First-principles data

When YNbP [Pnma] is calculated with DFT-r2SCAN, the volume is 19.2 A^3/atom.